* bare wurtzite ZnO(10-10), ordered monolayer of the carboxylic acid C19H38O2 (R-COOH → RCOO* + H*, R = octadecyl, H* on a surface anion), 3.98 molecules per nm², 2 per cell: rev-vdW-DF2 number of gauche bonds in the tails 0 per cell, mean number of bonds to the surface 1.5 per molecule, mean bond length from the molecule's O to the surface's Zn 1.97 Å
* a 5-atom Cu cluster on Si(111), with one H on each top Si atom, lowest form found, unreacted with the surface: GGA-PBEsol (remark: the same calculation in r2SCAN+rVV10 missed its lab check; an atom lies within the surface; includes the cost of raising sunken adatoms to the surface; includes a change of depth between the clusters; a larger cell may hold a lower, longer shape; rests on an intact structure that is metastable against reacting with the surface) energy to detach one atom as an isolated adatom 0.24 eV
* yttrium and phosphorus co-doped HfO2, antipolar orthorhombic phase (Pbca), at 6.25% and 6.25% of cation sites, respectively, stress-free, one quasi-random Hf28Y2P2O64 cell: GGA-PBEsol (remark: not checked against measurements) energy relative to the polar Pca21 phase 11.8 meV per formula unit
* o-hafnium oxide (Pca2_1), Hf monovacancy neighboring substitutional Si on the Hf site, charge -4, C1 symmetry, local vibrational mode: the 2nd highest of 3, mainly a stretch of O-Si: RPBE at r²SCAN's lattice (remark: its lab check passed, but had no case like this) harmonic wavenumber 846 cm-1